Computed values

DFT (r2SCAN) predicts that VNi4Ge in C2/m has a mass density of 8.83 g cm⁻³, a decomposition energy ΔEd (compound minus competing phases) of 38 meV atom⁻¹, an atomisation energy per atom of 4.76 eV per atom and a DOS at the Fermi level of 0.61 per eV per atom.
DFT (r2SCAN) predicts that ScWB3 in Cmcm has a bulk modulus of 263 GPa.